ordered NbMoSe₁.₅S₁.₅ (space group Pm) | r²SCAN | mean distance from Se to its 3 nearest neighbours 2.573 Å | mean distance from S to its 3 nearest neighbours 2.480 Å
ordered NbMoSe₂.₅S₀.₅ (space group Pm) | r²SCAN | mean distance from Se to its 3 nearest neighbours 2.555 Å | mean distance from S to its 3 nearest neighbours 2.605 Å
Sn2SSe3 (space group P2/m) | PBE+D3(BJ) | mean distance from Se to its 3 nearest neighbours 2.719 Å
Hf₂ZrSTeSe₄ (space group Cm) | r²SCAN+D3(BJ) | mean distance from Se to its 3 nearest neighbours 2.670 Å | mean distance from Te to its 3 nearest neighbours 2.893 Å
ordered Sn₀.₂₅Ge₀.₇₅Se₀.₂₅S₀.₂₅Te₀.₅ (space group Pm) | GGA-PBE | mean distance from Se to its 3 nearest neighbours 2.749 Å | mean distance from S to its 3 nearest neighbours 2.520 Å
ordered GaTe₀.₂₅Se₀.₅S₀.₂₅ (space group Cm) | r²SCAN+D3(BJ) | mean distance from Se to its 3 nearest neighbours 2.465 Å | mean distance from Te to its 3 nearest neighbours 2.607 Å
ordered HfSnS₁.₅Te₂Se₀.₅ (space group Pm) | r²SCAN+D3(BJ) | mean distance from Se to its 3 nearest neighbours 2.696 Å | mean distance from Te to its 3 nearest neighbours 2.918 Å
iridium diselenide (space group C2/m) | r²SCAN | mean distance from Se to its 3 nearest neighbours 2.492 Å